Simulation summary

## Ni3VTe2S2 (space group Cmm2)
HSE06 results
theoretical smallest direct gap: 0.10 eV

## C2H6BF4N5 (space group P-1)
r2SCAN+rVV10 results
theoretical smallest direct gap: 4.79 eV